First-principles data

optPBE-vdW predicts that a (10-10) film of Zr6VGa2 (about 13 Å thick (on the ordered crystal's own axes), with Sn for the outermost Ga) has a density of electronic states g(E) within roughly 0.2 eV on either side of the Fermi level of 1.197 states/eV per atom.

r2SCAN+SOC gives the (110) surface of CaIrGaSn (space group Cmc21) (11.8 Å film) (remark: doubtful) a density of electronic states g(E) within roughly 0.2 eV on either side of the Fermi level of 0.421 states/eV per atom.

optB88-vdW predicts that a (100) slab of tetragonal calcium nickel antimonide CaNi$_{4}$Sb$_{2}$ (space group P4$_{2}$/mnm) (11.3 Å thick film) has a density of electronic states g(E) within roughly 0.2 eV on either side of the Fermi level of 0.875 states/eV per atom.

r2SCAN+rVV10 gives the (010) surface of NiCu5 (space group Amm2) (3.8 Å film) a density of electronic states g(E) within roughly 0.2 eV on either side of the Fermi level of 0.416 states/eV per atom, a DOS spin polarization near E$_{F}$ of -13.66 % and a maximum local spin moment of 0.652 μB.

DFT (PBEsol) predicts that a (110) slab of tetragonal intermetallic Sc$_{2}$PdAg (space group P4/mmm) (9.4 Å thick film) has a density of electronic states g(E) within roughly 0.2 eV on either side of the Fermi level of 0.898 states/eV per atom.

HSE06 hybrid DFT gives a (100) slab of monoclinic intermetallic Co$_{2}$PtNi$_{8}$ (space group C2/m) (12.3 Å thick film) a density of electronic states g(E) within roughly 0.2 eV on either side of the Fermi level of 0.214 states/eV per atom, a DOS spin polarization near E$_{F}$ of 2.83 % and a maximum local spin moment of 2.350 μB.

r2SCAN meta-GGA gives trigonal intermetallic Ag$_{2}$Al$_{7}$ (space group P$\bar{3}$1m) (remark: doubtful) a density of electronic states g(E) within roughly 0.2 eV on either side of the Fermi level of 0.288 states/eV per atom.

HSEsol predicts that a thin film exposing the (010) face of intermetallic CaNiAl (around 8 Å in thickness, indices relative to the ordered structure's axes, outermost Ni exchanged for Pd) has a density of electronic states g(E) within roughly 0.2 eV on either side of the Fermi level of 0.303 states/eV per atom.